* (NH₂ + H)/GaN(10-10) (1 NH₂ per top Ga site, 1 H per top N site), etch step *Ga + *NH + HF(g) + H2O(g) → *Ga-F + *NH-H + H2O(g) (HF splitting its H-F bond over Ga and NH, with H2O as the proton's relay), A_cell = 0.99 nm²: r2SCAN+rVV10 (remark: not checked against measurements) E(slab with both reactants co-adsorbed) − E(slab) − ΣE(isolated molecules) -1.56 eV, ΔE_rxn with reactants and products at infinite separation 1.53 eV, ΔE_rxn (separated reactants → separated products, best site found) 0.74 eV, final-state energy relative to the separated reactants (products still adsorbed) 0.60 eV
* α-cristobalite SiO₂(101) surface with 4.9 single silanol groups/nm², reaction O-H* + Si(OMe)4 + NH3 → O-Si(OMe)3* + MeOH + NH3 (first ligand exchange), A_cell = 1.63 nm²: rev-vdW-DF2//r2SCAN+rVV10 (remark: not checked against measurements) binding energy of both co-adsorbed molecules before reaction, negative if bound -1.66 eV, reaction energy with reactants and products at infinite separation -0.52 eV, overall reaction energy at the most favourable site found (isolated reactants → isolated products) -0.80 eV, energy change on going from infinitely separated reactants to surface-bound products, before any desorb -1.64 eV, ΔE_des of both gas products 1.12 eV